First-principles data

- wurtzite AlN (P6<sub>3</sub>mc), complex of a substitutional gallium impurity at the aluminum site and a substitutional hafnium impurity at the aluminum site, charge -1, atom: N with 3 Al at 1.79 to 1.95 Å and 1 Hf at 2.02 Å, 2.0 Å from the defect: r2SCAN ΔSCF (remark: such values missed their lab check) ΔE<sub>B</sub>(N 1s) relative to the perfect crystal -2.09 eV, initial-state component of the nitrogen 1s XPS chemical shift, referenced to the defect-free host -1.85 eV, final-state relaxation contribution to the N 1s BE shift from the perfect-lattice value -0.24 eV
- non-crystalline SiO<sub>2</sub> carrying 4.1 OH per nm² of surface, N atom (in a molecule with no bond to the surface; bonded to 2 C and Hf; one of 3 alike) of intact adsorbed HfCp(NMe2)3, at a coverage of 0.69/nm²: PBEsol ΔSCF on r2SCAN+rVV10 geometries (remark: not checked against measurements; one small patch, and a learned potential made the glass; the surface is metastable, as it has a lower form; at best metastable, as a reacted form is lower) nitrogen 1s core-electron binding-energy shift relative to N bonded to 2 C and Hf in gaseous HfCp(NMe2)3, averaged over 3 such atoms 0.52 eV